First-principles data

According to RPBE//rev-vdW-DF2, CH3CH2CH3* → CH3CH2CH2* + H* on the Al-terminated θ-CuAl2(001) surface (remark: not checked against measurements) has a reaction energy with each species adsorbed separately of 0.38 eV.
At the transition-state theory on rev-vdW-DF2//r2SCAN+rVV10 level, MoCl5 adsorbed on a full inhibitor layer of bis(dimethylamino)dimethylsilane (bound by SiMe2(NMe2)2 → SiC4H12N* + C2H6N*; 1.1 per nm²), less one molecule per cell, on clean TiN(100) (cell footprint 1.78 nm², gas pressure set to 10 Pa) (remark: not checked against measurements; with estimated vibrations) shows a log10 of the equilibrium fractional coverage of the molecular (non-dissociated) precursor state at 400 °C, ignoring its reactions of 0.0.